Simulation summary

| Compound | Case | Functional | Remark | net GPC (Rh, 100 °C) [atoms/nm²] | net GPC (Rh, 200 °C) [atoms/nm²] | net GPC (Rh, 300 °C) [atoms/nm²] | net GPC (Rh, 400 °C) [atoms/nm²] |
|---|---|---|---|---|---|---|---|
| thermal ALD of Rh on Rh(111) from Rh(acac)3, then Si2H6 | doses: 10 Pa for 2 s then 100 Pa for 10 s, with 5 s purges, acac: acetylacetonate | a mean-field microkinetic model on r2SCAN+rVV10//rev-vdW-DF2 (worse than guessing on published processes) | this model missed its lab check; the model has no sink for the precursor's carbon, so any that stays limits growth; the slab's lower magnetic state isn't used; no growth of Rh, with solid Si favoured; that may be false, as this functional puts deposition too far uphill | 0.00 | 0.00 | 0.00 | 0.00 |